## SnGaCu4 [Cmcm, #63]
the RPA on formation and cohesion (on r²SCAN's orbitals) results
cohesive energy E_coh from ACFDT-RPA: 3.27 eV atom⁻¹

## NiP4O11 [P21/c, #14]
r²SCAN+U+rVV10 results
theoretical VBM–CBM gap: 5.09 eV

## Zr4CuGa [I422]
r²SCAN results
B0: 113 GPa

## orthorhombic perovskite RhTbO3
r²SCAN+U results
crystal density: 8.97 g/cm3
decomposition energy (negative if stable): -57 meV/atom

## Rb2TeSe4 [C2/m, #12]
r²SCAN+rVV10 results
net magnetization: 0.00 μ_B/atom

## ZnCoMg [P4122, #91], double counting: fixed, bands: r2scan, kelvin: 600
r²SCAN+DMFT at 600 K with a fixed double counting, paramagnetic results
Eg (DMFT, paramagnetic): 0.0 eV
m*/m_band (DMFT): 1.50
Sommerfeld parameter γ per f.u. in dynamical mean-field theory (DMFT): 8.1 mJ/(mol K²)
largest persistent on-site moment along one axis in the paramagnetic DMFT solution: 0.30 Bohr magnetons
maximum instantaneous local moment along a single axis (DMFT): 1.36 Bohr magnetons

## Ca7CuPt2O12 [C2]
a test of r²SCAN+rVV10's magnetic order (no splitting calculated) results
remark: not an altermagnet
average altermagnetic splitting ⟨ΔE⟩ from HSE06: 0.000 eV

## Ta4Li2O11 [R-3c, #167], (10-17) surface
r²SCAN results
E_surf: 1.16 J m-2